Calculated properties

We ran PBEsol on grain-boundary diffusion of Re in the Σ9 (114)[1$\bar{1}$0] symmetric tilt boundary of bcc Mo (remark: the same calculation in r2SCAN missed its lab check) and found that its excess energy of Re on a substitutional site over the most favorable Re configuration there is 0.00 eV and its ΔE$_{int}$ for Re (interstitial or interstitialcy, relative to the most stable Re state there) is 1.56 eV.

We ran PBEsol ΔSCF on r2SCAN geometries on Zr$_\text{Y}$-Si$_\text{Y}$ in cubic yttrium(III) oxide (Ia$\bar{3}$) (charge 0, on the Y site with 6 O at 2.25 to 2.33 Å, atom: Zr with 6 O at 2.04 to 2.25 Å, part of the defect) (remark: such values missed their lab check, which had only other elements; less sure, as charge may have moved towards the hole) and found that its Zr 3d core-level binding energy shift relative to substitutional Zr on the Y site in charge state +1 is -0.57 eV.

When the reaction SiH$_3$CH$_3$* → SiH$_2$CH$_3$* + H* on Ni/Si-terminated NiSi(111) precovered with 1.9 (EtCp) per nm² (lateral cell area: 1.54 nm²) is calculated with harmonic transition-state theory on RPBE//rev-vdW-DF2 (remark: no saddle was found on the path), the log10 of the reverse rate constant in s⁻¹ at 300 °C, per site at unit coverages is 1.4.

When the Ba$_\text{Al}$ defect in CuAu-ordered GaAlAs$_2$ (P$\bar{4}$m2) (ordered alloy) is calculated with DD-RSH-CAM (remark: this method missed its lab check), the most positive stable charge state is 1 e and the minimum stable charge state is -1 e.

We ran binary-encounter-Bethe (BEB) theory on G0W0 levels//ωB97X-D3(BJ) on gaseous BMe2(NH3) (name: amminedimethylboron) (remark: not checked against measurements) and found that its total electron-impact ionization cross section at 8 eV is 0.819 Å², its total electron-impact ionization cross section at 10 eV is 1.35 Å², its total electron-impact ionization cross section at 12 eV is 1.95 Å², its total electron-impact ionization cross section at 15 eV is 3.50 Å², its total electron-impact ionization cross section at 20 eV is 6.26 Å² and its total electron-impact ionization cross section at 30 eV is 10.2 Å².

We ran harmonic transition-state theory on RPBE//rev-vdW-DF2 on the reaction TiCl(a) → Ti(a) + Cl(a) on Ti$_5$Si$_3$(0001) with a mixed Si/Ti termination and found that its log10 of the rate constant of the forward reaction in s⁻¹ at 200 °C is 7.0, its log10 of the rate constant of the forward reaction in s⁻¹ at 300 °C is 8.0 and its log10 of the rate constant of the forward reaction in s⁻¹ at 400 °C is 8.7.

We ran PBEsol on an isolated V adatom on Cu(110) (remark: the same calculation in r2SCAN+rVV10 missed its lab check on barriers; the adatom is metastable, as it's lower once it enters or rearranges the surface) and found that its lowest hopping diffusion barrier is 0.179 eV, its activation energy for surface diffusion by hopping, second-lowest-barrier direction is 1.561 eV and its exchange-mechanism migration barrier of the adatom at the surface is 0.254 eV.

We ran r2SCAN + T-matrix and Boltzmann transport on the W$_\text{Ga}$ defect in beta-gallia (C2/m) (six-fold coordinated Ga site, charge +2, 1 unpaired spin, without free-carrier scattering, 1e20 cm⁻³, directional average) (remark: this method missed its lab check on dopants that give free carriers; leaves out scattering by the defect's spin or reorientation) and found that its κ$_L$ (300 K, defect mass perturbation only) is 15.8 W m⁻¹ K⁻¹.

When an ordered monolayer of the thiol C12H10S (R-SH → RS* + ½ H2, R = biphenyl-4-yl) on bare RuAl(110) is calculated with BEEF-vdW on rev-vdW-DF2 geometries (remark: not checked against measurements; r2SCAN+rVV10's magnetism here may be an artefact; a small difference, which magnifies errors; at one density or more, a ring has leant over, and binds through its carbons), the incremental reaction energy per added molecule (3.19 → 3.99 nm⁻², negative if exothermic) is -2.4 eV.

We ran RPBE//rev-vdW-DF2 on Ir(CH$_2$CHCH$_2$)$_3$ adsorbed on O-precovered Ir(211) with 7.7 O atoms per nm² (lateral cell area: 1.82 nm²) (remark: the same calculation in rev-vdW-DF2 missed its lab check on clean surfaces) and found that its energy of adsorption (negative = exothermic) is -0.10 eV.

We ran PBE0-D3(BJ) on r2SCAN+rVV10 geometries on one Xe atom in amorphous Si$_4$O$_5$N$_2$ network (at one cell's bottleneck, in a ring of 8 Si, 1 N and 7 O atoms, centred 1.84 Å from the nearest atom of the undisturbed glass, closest contact Xe to O 2.61 Å) (remark: not checked against measurements; a learned potential made the glass) and found that its overall permeation barrier along the optimal minimum-energy path (MEP) through the glass, referenced to the isolated gas species is 4.70 eV and its activation energy for diffusion, from the most stable site to the top of the easiest path through the glass is 4.47 eV.

When a Ga atom (bonded to 5 O at 1.87 to 2.21 Å) in amorphous mixed oxide of indium, gallium and zinc in the atomic proportions 3:2:1 (quenched, defect-free, sample ID 4) is calculated with HSE06 on r2SCAN geometries (remark: such values missed their lab check; a learned potential made the glass), the ⁷¹Ga NMR quadrupolar coupling parameter C_Q is 17.6 MHz.

When the reaction Hf* + 4 F* + 3 H2(g) → Hf vacancy + HfH3F(g) + 3 HF(g) at a top Hf atom (originally bonded to 6 F) on HfOF$_2$ in amorphous form (A = 1.39 nm² per surface cell) is calculated with r2SCAN+rVV10 (remark: this method missed its lab check on which materials etch; one site of one small amorphous model), the net reaction energy per atom removed is 9.95 eV.

We ran r2SCAN on a Ga atom (bonded to 4 O; 2.51 Å from the defect) at an O vacancy (charge +2; the missing O was bonded to 3 Ga; nearest metals Ga at 2.2 Å, Ga at 2.4 Å, Ga at 2.5 Å, Ga at 2.5 Å and Ga at 2.8 Å) in amorphous Ga-Zn oxide (Ga:Zn = 5:1) (remark: not checked against measurements; a learned potential made the glass; includes a lasting rearrangement of the glass; without the cell's charged background, about 0.2 eV higher per unit of positive charge; with the core hole its sign may differ) and found that its initial-state Ga 1s core-level binding energy shift relative to the Ga average in the defect-free film is -0.30 eV and its ΔE$_B$(Ga 1s, initial state) with respect to the same site in the defect-free cell is -0.39 eV.

When a single Bi adatom on hydroxylated monoclinic HfO2(-111), with 2.3 terminal OH and 2.3 bridging OH per nm² (unreacted with the surface) is calculated with PBEsol (remark: the same calculation in r2SCAN+rVV10 missed its lab check), the energy released on adsorbing a free atom from vacuum (positive if exothermic) is 0.73 eV.

We ran r2SCAN on the 90 O atoms in amorphous mixed oxide of indium, gallium and zinc in the atomic proportions 2:1:3 (quenched, defect-free, sample ID 3) (remark: not checked against measurements; a learned potential made the glass) and found that its atom-to-atom spread (1σ) of the initial-state O 1s shift is 0.30 eV, its initial-state min(E$_B$) − ⟨E$_B$⟩ for O 1s is -0.66 eV and its max. initial-state O 1s BE shift (vs. the mean of these O atoms) is 0.71 eV.